First-principles data

compound	space group	case	method	result
NiPdSb2Sr	No. 129	neutral V_Ni, 30-atom cell	rMS-RPBEl	average DOS within approximately ±0.4 eV of the Fermi level 0.534 states/eV per atom
AgBa2Ga3	No. 69	K_Ba (next to 2 Ag and 10 Ga), 1 in 8	hybrid DFT (HSE06)	average DOS within approximately ±0.4 eV of the Fermi level 0.542 states/eV per atom
IrScTi	No. 157	neutral V_Ir (9-fold site), 27-atom cell	TPSS	average DOS within approximately ±0.4 eV of the Fermi level 1.123 states/eV per atom
Co2FeSi	No. 225	Hf_Fe, 1 in 8	DFT (r2SCAN)	average DOS within approximately ±0.4 eV of the Fermi level 0.365 states/eV per atom; spin polarisation near the Fermi level -6.27 %; total spin magnetic moment of the cell 43.85 μ_B; largest local spin magnetic moment μ_spin 3.079 μ_B